Calculated properties

DFT (r2SCAN) run on LiCaGaN2 [P21/c], (102) surface, ending in LiGa over N finished: Δz of surface Ga (positive away from the slab center) = -0.33 Å, Δz of surface Li (positive away from the slab center) = 0.03 Å
DFT (r2SCAN) run on CaSc₄Pd₅ [P4/mmm], (001)-oriented surface, terminated by a half layer of Ca over Pd finished: Δz of surface Ca (positive away from the slab center) = -0.28 Å
r2SCAN+rVV10 run on Ba₆BiSe₄ [Cmcm], (130)-oriented surface, terminated by a half layer of BaBi over Ba finished: Δz of surface Bi (positive away from the slab center) = -0.32 Å, Δz of surface Ba (positive away from the slab center) = -0.17 Å
r2SCAN+U run on SrV(AsO₄)₂ [C2/m], (101)-oriented surface, terminated by O over O and 2 O finished: Δz of surface O (positive away from the slab center) = -0.22 Å
DFT (r2SCAN) run on AgAuP₃ [C2/m], (111)-oriented surface, terminated by a half layer of Ag over P finished: Δz of surface Ag (positive away from the slab center) = -0.93 Å
r2SCAN+rVV10 run on Eu₄OBr₆ [P6₃mc], (112̄0)-oriented surface, terminated by Br (out of EuBr₂) over EuBr (out of EuBr₂) and Eu₂OBr₂ finished: Δz of surface Br (positive away from the slab center) = -0.07 Å
r2SCAN+rVV10 run on CaSb2F8 [C2/m], (110) surface, ending in F over F and Sb finished: Δz of surface F (positive away from the slab center) = -0.21 Å
DFT (r2SCAN) run on Zr₅AgSb₃ [P6₃/mcm], (101̄0)-oriented surface, terminated by Sb over Zr finished: Δz of surface Sb (positive away from the slab center) = 0.08 Å
r2SCAN+U run on TaVO4 [P2/c], (010) surface, ending in 2 O over V finished: Δz of surface O (positive away from the slab center) = 0.00 Å
DFT (r2SCAN) run on LaCuMnSe₃ [P2₁/m], (100)-oriented surface, terminated by Se over Mn, Se and La finished: Δz of surface Se (positive away from the slab center) = -0.04 Å
DFT (r2SCAN) run on Bi₂TeO₆ [Cmce], (001)-oriented surface, terminated by a half layer of Bi₂Te over O finished: Δz of surface Te (positive away from the slab center) = -0.34 Å
DFT (r2SCAN) run on CaMn2P2 [P-3m1], (10-11) surface, ending in Mn over P finished: Δz of surface Mn (positive away from the slab center) = -0.27 Å